non-crystalline Si-doped Al2O3 (12 cation % Si) was studied in DFT (r2SCAN) (remark: a learned potential made the glass), where its static dielectric constant equals 7.66.
non-crystalline Si-K-P-B-O (cation ratio Si:K:P:B = 50:28:16:6) was studied in DFT (r2SCAN) (remark: a learned potential made the glass), where its static dielectric constant equals 5.14.
Within DFT (r2SCAN), amorphous Hf85Lu15 oxynitride with 30% N (remark: a learned potential made the glass) is found to have a static dielectric constant of 20.8.
Within DFT (r2SCAN), non-crystalline InGeSe3 (remark: a learned potential made the glass) is found to have a static dielectric constant of 15.0.
Within DFT (r2SCAN), amorphous Ti90Nb10 oxide (remark: a learned potential made the glass) is found to have a static dielectric constant of 32.8.
Within DFT (r2SCAN), non-crystalline Si15.5Y10.8Al8.5B3.9O52.1N9.2 (remark: a learned potential made the glass) is found to have a static dielectric constant of 9.51.
Within DFT (r2SCAN), non-crystalline Si33.1Y2.2Al1.9O44N18.9 (remark: a learned potential made the glass) is found to have a static dielectric constant of 6.24.
amorphous H50C30Si14O6 at 2.098 g/cm³ was studied in DFT (r2SCAN) (remark: a learned potential made the glass), where its static dielectric constant equals 5.24.
Within DFT (r2SCAN), amorphous Ti80Zr20 oxide (remark: a learned potential made the glass) is found to have a static dielectric constant of 30.6.
non-crystalline B-Si-Al-Mg-O (cation ratio B:Si:Al:Mg = 40:26:20:14) was studied in DFT (r2SCAN) (remark: a learned potential made the glass), where its static dielectric constant equals 5.43.
non-crystalline Ge2Sb2SeS5 was studied in DFT (r2SCAN) (remark: a learned potential made the glass), where its static dielectric constant equals 12.8.
Within DFT (r2SCAN), non-crystalline Si35.6Al2.8B2O22.1N37.5 (remark: a learned potential made the glass) is found to have a static dielectric constant of 7.22.
Within DFT (r2SCAN), amorphous Sb26Se52S22 (remark: a learned potential made the glass) is found to have a static dielectric constant of 19.0.
Within DFT (r2SCAN), non-crystalline germanium-arsenic-antimony-selenium (10 at.% Ge, 10 at.% As, 35 at.% Sb and 45 at.% Se) (remark: a learned potential made the glass) is found to have a static dielectric constant of 23.5.
Within DFT (r2SCAN), amorphous Si71B21Ca8 oxide (remark: a learned potential made the glass) is found to have a static dielectric constant of 4.54.
non-crystalline Zr34O62N4 was studied in DFT (r2SCAN) (remark: a learned potential made the glass), where its static dielectric constant equals 24.6.
Within DFT (r2SCAN), non-crystalline Zn-Ge-Sn-O (cation ratio Zn:Ge:Sn = 56:30:14) (remark: a learned potential made the glass) is found to have a static dielectric constant of 12.3.
Within DFT (r2SCAN), amorphous Sb32Ge25Ga13Se30 (remark: a learned potential made the glass) is found to have a static dielectric constant of 28.6.
Within DFT (r2SCAN), non-crystalline Si-Al-Zr-O (cation ratio Si:Al:Zr = 72:22:6) (remark: a learned potential made the glass) is found to have a static dielectric constant of 5.23.
non-crystalline Ta-Nb-La-O (cation ratio Ta:Nb:La = 60:23:17) was studied in DFT (r2SCAN) (remark: a learned potential made the glass), where its static dielectric constant equals 19.3.
Within DFT (r2SCAN), non-crystalline (Zr0.57Ti0.43)O2 (remark: a learned potential made the glass) is found to have a static dielectric constant of 31.7.
amorphous In11Sn7Se52Te30 was studied in DFT (r2SCAN) (remark: a learned potential made the glass), where its static dielectric constant equals 21.6.
non-crystalline Si-B-Ge-O (cation ratio Si:B:Ge = 56:38:6) was studied in DFT (r2SCAN) (remark: a learned potential made the glass), where its static dielectric constant equals 3.67.
Within DFT (r2SCAN), non-crystalline germanium-tellurium-sulfur (25 at.% Ge, 55 at.% Te and 20 at.% S) (remark: a learned potential made the glass) is found to have a static dielectric constant of 21.2.
Within DFT (r2SCAN), non-crystalline Si22.6Al9.3B8.5O35.8N23.9 (remark: a learned potential made the glass) is found to have a static dielectric constant of 6.42.
Within DFT (r2SCAN), non-crystalline Si-Y-B-O (cation ratio Si:Y:B = 45:35:20) (remark: a learned potential made the glass) is found to have a static dielectric constant of 9.19.
Within DFT (r2SCAN), non-crystalline germanium-selenium (9 at.% Ge and 91 at.% Se) (remark: a learned potential made the glass) is found to have a static dielectric constant of 8.38.
Within DFT (r2SCAN), amorphous Si50K29Na21 oxide (remark: a learned potential made the glass) is found to have a static dielectric constant of 5.91.
non-crystalline B18.5Si18.5O59.9N3.2 was studied in DFT (r2SCAN) (remark: a learned potential made the glass), where its static dielectric constant equals 3.63.
Within DFT (r2SCAN), non-crystalline germanium-tellurium-sulfur (34 at.% Ge, 26 at.% Te and 40 at.% S) (remark: a learned potential made the glass) is found to have a static dielectric constant of 12.5.
Within DFT (r2SCAN), amorphous Zn62Ga38 oxide (remark: a learned potential made the glass) is found to have a static dielectric constant of 12.4.
non-crystalline La13.6Hf13.2Zr10.9O49.9N12.5 was studied in DFT (r2SCAN) (remark: a learned potential made the glass), where its static dielectric constant equals 23.6.